Simulation summary

compound	space group	system	functional	remark	result
pristine tungsten (110) substrate	-	surface W atom (bonded to 10 W, and to O of the adsorbate; level with the adsorbate-free surface's top heavy atom; one of 6 alike) beside reacted RuO4 (split into Ru (on W) and 4 × O (on W)), surface coverage 0.88 nm⁻²	r²SCAN+rVV10	other products may be lower	minimum W–W bond length 2.63 angstrom; largest bond length d(W–W) 3.19 angstrom; r(W_surf–O_ads) 2.01 angstrom
vacuum-separated Hf0.5Zr0.5O2 (100) slab containing 6 cation planes and constructed from the non-centrosymmetric orthorhombic structure (space group Pca2_1)	-	polar axis along c, alternating Hf and Zr planes, 1 H2O adsorbed per 26 Å² surface cell on each side	r²SCAN+rVV10	not checked against measurements	E_rel w.r.t. monoclinic P21/c bulk and H2O(g) at 0 K 186.8 meV per cation; parent-crystal ΔE vs. bulk monoclinic (P21/c) 38.7 meV per cation
InGaZnO4 in the R3m structure with 25% Nb occupancy of the Ga positions (dopant density 3.1×10²¹ cm⁻³)	-	Ga/Zn layer-ordered crystal, periodic neutral dopants on Cs sites, pristine r2SCAN cell, no SOC	TASK on r²SCAN geometries	not checked against measurements; another form is close in energy, and other methods may prefer it; its carriers are neither clearly free nor bound	mean energy of the second-lowest majority-spin Nb d level in the conduction band (above the valence band edge) 4.67 eV; bottom of the second-lowest majority-spin Nb d level in the conduction band (above the valence band edge) 4.29 eV; top of the second-lowest majority-spin Nb d level in the conduction band (above the valence band edge) 5.40 eV; filling of the second-lowest majority-spin Nb d level in the conduction band 0.0 %; share on Nb of the second-lowest majority-spin Nb d level in the conduction band 64 %
ordered Ga0.125Al0.875N	Cm	interstitial Cl (Cl(i)), ordered alloy	DFT-HSE06	a lower state may be missing; the host's gap may be too narrow; this method missed its lab check	transition level ε(-/+) measured from the VBM 3.19 eV; transition level ε(-/+) measured down from the CBM 2.04 eV
Cl substituting for one Co atom at a depth of 0.2 Å in Al/Co-terminated CoAl(110)	-	Cl moves off-site on relaxation	rev-vdW-DF2	-	height h of Cl above the top atoms of the bare surface 1.57 angstrom; off-site relaxation distance of chlorine 2.30 angstrom; r(Cl–nearest Co) 2.29 angstrom; r(Cl–nearest Al) 2.34 angstrom; atoms-in-molecules (AIM) charge of chlorine -0.73 e; maximum host-atom displacement 0.12 angstrom
SiHI3 adsorbed on CsCl-type RuSi(110) with Ru/Si termination	-	-	rev-vdW-DF2	this method missed its lab check	Ead (negative = bound) -1.14 eV; reaction energy to form it from the gases HI, SiH4 and H2 -3.16 eV
a-Al2O3 slab with 7.2 surface OH per nm²	-	butyl(dimethylamino)dimethylsilane adsorbed, 2.22 nm² supercell	transition-state theory on HSE06-D3(BJ)//r²SCAN+rVV10	not checked against measurements; one patch of a glass that a learned potential made; the slab has a lower form	Ea(molecular desorption, 250 °C) in the Arrhenius rate law 1.30 eV; log10(k_des/s⁻¹) for molecular desorption at 150 °C 5.4; log10(k_des/s⁻¹) for molecular desorption at 250 °C 8.4; log10(k_des/s⁻¹) for molecular desorption at 350 °C 10.4; log10(k_des/s⁻¹) for molecular desorption at 450 °C 11.8
2H-WS2	P63/mmc	Sn on W's site	DFT-HSE06	a lower state may be missing	transition level ε(-/0) measured from the VBM 0.37 eV; transition level ε(-/0) measured down from the CBM 1.22 eV
silicon	Fd-3m	ordered alloy with Se substituting for 1 of 16 Si atoms, charge-neutral Si15Se cell with F-43m symmetry, under [111] uniaxial tensile stress, remaining stresses zero	DFT-r2SCAN	the structure may change to another form before the highest stress	length of the most stretched Si–Se bond at 15% tensile strain 4.056 angstrom; length of the most stretched Si–Se bond at 17.5% tensile strain 4.194 angstrom; length of the most stretched Si–Se bond at 18.8% tensile strain 4.256 angstrom; length of the most stretched Si–Se bond at 20% tensile strain 4.276 angstrom
electron-induced dipolar dissociation of gaseous ZrF3(NH2) into F⁻ and ZrF2(NH2)⁺	-	-	CCSD(T)//ωB97X-D3(BJ)	not checked against measurements	thermodynamic energy threshold E_thr at 0 K 10.45 eV
reaction Ru(acac)2(CO)2(g) + 3 AlH3(N(CH3)3)(g) → Ru(s) + 3 AlH2(acac)(g) + 3/2 N(CH3)3(g) + 3/2 HCN(g) + 4 H2(g)	-	acac: acetylacetonate	r²SCAN+rVV10//rev-vdW-DF2	this method missed its lab check, putting depositions too far uphill	ΔE_rxn (electronic) -0.39 eV; ΔG at 200 °C with each gas at 1 bar -5.19 eV; ΔG at 300 °C with each gas at 1 bar -6.02 eV; ΔG at 400 °C with each gas at 1 bar -6.86 eV
monoclinic HfO2	P21/c	interstitial Ni, charge +2, atom: O with 1 Ni at 1.85 Å and 3 Hf at 2.14 to 2.20 Å, 1.9 Å from the defect	HSE06 ΔSCF on r²SCAN geometries	such values missed their lab check	O 1s core-level shift relative to the same site in the perfect crystal 1.23 eV; ΔEB(O 1s) relative to the perfect-crystal O site average 0.97 eV
gas-phase dissociative ionization e⁻ + EtCp → C7H8 (SMILES CCC1=CC=C[C]1) + H⁺ + 2 e⁻	-	parent molecule: ethylcyclopentadienyl radical	PBE0-D3(BJ)//ωB97X-D3(BJ)	not checked against measurements	thermodynamic energy threshold E_thr at 0 K 18.39 eV
the aqueous reaction H2O + In(OH)2(OInF2(H2O))(H2O) → InF2(OH)(H2O) + In(OH)3(H2O)	-	undissociated molecules at 1 mol/L in pure water, no explicit solvent	r²SCAN-D4/SMD//B3LYP-D4	checked against only a few measurements	reaction free energy at 25 °C 43.6 kJ/mol
Mg_i in amorphous GeO2	-	charge state +2, averaged over cells	DFT-r2SCAN	a learned potential made the glass	Bader charge on the magnesium (Mg) atom at the migration transition state 1.79 e; net spin moment at the migration saddle point 0 Bohr magnetons; nearest-neighbor distance of Mg at the transition state of migration 2.00 angstrom; strain energy of the glass at the transition state of migration 2.17 eV
amorphous multicomponent oxide with In, Ga and Zn cations in a mole ratio of 1:1:2	-	Zn atom (bonded to 5 O; 3.37 Å from the defect) at interstitial H (charge -1; as H on metal; nearest metals Zn at 1.7 Å, In at 2.1 Å, Zn at 2.3 Å, Ga at 2.6 Å and In at 3.2 Å)	HSE06 on r²SCAN geometries	such values missed their lab check; a learned potential made the glass; usually not the lowest form at this charge	⁶⁷Zn quadrupole coupling constant (C_Q) -22.4 MHz
perovskite-phase SrTiO3 with C occupying 1 of the Ti sites in 4 formula units	-	stress-free, space group P1, pseudocubic axes a ≤ b ≤ c	r²SCAN+rVV10	not checked against measurements; the cell is polar, so this may be a frozen ferroelectric's response; omits the quantum motion that keeps real SrTiO3 non-polar; includes local shifts around the defects	ionic polarization calculated from formal charges 54.3 μC/cm2
gas-phase dissociative ionization e⁻ + Ge(OH)(dmamp) → Ge(dmamp) + OH⁺ + 2 e⁻	-	dmamp: 1-dimethylamino-2-methyl-2-propoxo	B2GP-PLYP-D3(BJ)//ωB97X-D3(BJ)	not checked against measurements	thermodynamic energy threshold E_thr at 0 K 17.37 eV
copper	Fm-3m	substitutional Ag-Cl pair (both on Cu sites), supercell size: 108 sites	RPBE on rescaled r²SCAN geometries	the same calculation in r2SCAN missed its lab check on indium's pairs in Cu and Ag	binding energy (most stable structure identified, positive for attraction and negative for repulsion) 0.093 eV
Cr–Zr pair (neutral atoms, isolated)	-	lowest state found, classical two-body scattering using the repulsive portion of V(R), COM collision energy	scalar-relativistic MP2	not checked against measurements; less sure, as one determinant describes the pair poorly; far from CCSD(T), as second order isn't enough	transport cross section at 100 eV 3.56 Å²; transport cross section at 300 eV 2.35 Å²; transport cross section at 1000 eV 1.33 Å²; transport cross section at 3000 eV 0.674 Å²
zinc sulfide	F-43m	90° Shockley partial dislocation, b = 1/6⟨112⟩, line direction ⟨110⟩, slip plane (111), lowest-energy core found, periodic dislocation dipole, core separation 18 Å	DFT-r2SCAN	not checked against measurements; a split core, whose energy depends on the cell	E_core (rc = b, mean of S and Zn cores) 0.329 eV/Å; average line energy of the S- and Zn-terminated dislocation cores, sum of core, elastic strain and fault terms 0.587 eV/Å
ZrO2 (polar orthorhombic, No. 29) doped with Gd on 3.12% of cation sites and F on 1.56% of anion sites	-	zero external stress, random alloy modelled by one Zr31GdO63F SQS	r²SCAN+rVV10	-	mean Born dynamical charge of Gd 4.06 e; mean Born dynamical charge of Zr 5.36 e; mean Born dynamical charge of O -2.68 e; mean Born dynamical charge of F -1.57 e
a-Si3N4 with 4.3 NH2 sites and 4.3 NH sites per nm² of surface	-	O atom (bonded to C and Al; accepting 2 H bonds from N) of intact adsorbed AlMe2(OiPr), surface coverage 0.86 nm⁻²	HSE06 ΔSCF on r²SCAN+rVV10 geometries	not checked against measurements; one small patch, and a learned potential made the glass; the surface is metastable, as it has a lower form	O 1s core-level shift with respect to O bound to C and Al in gaseous dimethylaluminum isopropoxide -2.09 eV
CH3NCH2/β-Mo2N(001) (mixed Mo/N termination)	-	-	detailed balance with unit sticking on rev-vdW-DF2	this method missed its lab check on binding energies	log10 k_des (s⁻¹) at 200 °C -8.4; log10 k_des (s⁻¹) at 300 °C -3.8; log10 k_des (s⁻¹) at 400 °C -0.6
aqueous [VOF3(HF)(H2O)]	-	distorted octahedral, singlet	ωB97M-V/SMD//B3LYP-D4 with no outer waters	-	partial charge on V from IAO population analysis 1.62 e; mean q_IAO per F ligand -0.49 e; intrinsic atomic orbital (IAO) charge of the HF ligand 0.03 e; intrinsic atomic orbital (IAO) charge of the aqua ligand 0.20 e; net charge on the oxo O atom from IAO population analysis -0.37 e; maximum hydrogen IAO charge 0.513 e
gas-phase CH4 activation by RhCl(CO)2 through oxidative addition to yield RhH(CH3)Cl(CO)2	-	-	ωB97X-D3(BJ)	-	reaction entropy change ΔS at 298 K and a pressure of 1 bar -132.0 J/(mol K); ZPE correction to ΔH_rxn 0.2 kJ/mol
Bi-doped Ge (Fd-3m, 2.0×10²⁰ cm⁻³, 0.463 at.% substitutional Bi)	-	periodic dopants in the neutral charge state, undoped r2SCAN lattice vectors, spin-orbit effects omitted, bottom of the conduction band taken at L	LAK on r²SCAN geometries	not checked against measurements	n/ND 1
amorphous multicomponent oxide with In, Ga and Zn cations in a mole ratio of 3:1:2	-	In atom (neighbours O at 2.02, 2.15, 2.23 and 2.45 Å; nearest metal In at 3.21 Å; 1.73 Å from the defect) with the most spin in its sphere at an O vacancy (charge +1; the missing O was bonded to 2 In, 1 Ga and 1 Zn; nearest metals In at 1.7 Å, In at 1.9 Å, Ga at 2.2 Å, Zn at 3.0 Å and Ga at 3.4 Å)	HSE06 on r²SCAN geometries	a learned potential made the glass; it may ionize in a larger cell; this form is never the stable one in HSE06	s-orbital spin population in the atom's PAW sphere 0.117 electrons; np↑ − np↓ within the atomic PAW sphere 0.065 electrons; d-projected spin population within the atomic PAW sphere 0.009 electrons
polar orthorhombic (Pca21) Hf0.5Zr0.5O2 with Sc on 6.25% of the cation sites and compensating vacancies on 1.56% of the O sites	-	clamped to the polar phase's (111) plane at -2% biaxial strain, in its own lowest orientation, one quasi-random Hf15Zr15Sc2O63 cell	DFT-PBEsol	not checked against measurements	energy referenced to the polar Pca21 film -1.0 meV per formula unit
In–Os pair (neutral atoms, isolated)	-	lowest-energy electronic solution found	scalar-relativistic r²SCAN	-	energy spacing of the two most stable electronic configurations identified at an interatomic distance of 0.4 Å 0.21 eV; energy spacing of the two most stable electronic configurations identified at an interatomic distance of 0.45 Å 0.46 eV; energy spacing of the two most stable electronic configurations identified at an interatomic distance of 1 Å 0.62 eV; energy spacing of the two most stable electronic configurations identified at an interatomic distance of 1.1 Å 0.68 eV; energy spacing of the two most stable electronic configurations identified at an interatomic distance of 1.2 Å 0.93 eV; energy spacing of the two most stable electronic configurations identified at an interatomic distance of 1.4 Å 0.94 eV
electron-induced dipolar dissociation of gaseous CCl2I2 into Cl⁻ and CClI2⁺	-	-	ωB97M-V//ωB97X-D3(BJ)	not checked against measurements	thermodynamic energy threshold E_thr at 0 K 6.93 eV
He–Cr pair (neutral atoms, isolated)	-	lowest state found, E(AB) − E(A) − E(B)	scalar-relativistic ωB97M-V	not checked against measurements	interaction energy at a separation of 0.6 Å 74.62 eV; interaction energy at a separation of 0.7 Å 47.13 eV; interaction energy at a separation of 0.8 Å 30.21 eV; interaction energy at a separation of 0.9 Å 19.29 eV; interaction energy at a separation of 1 Å 12.27 eV; interaction energy at a separation of 1.1 Å 7.814 eV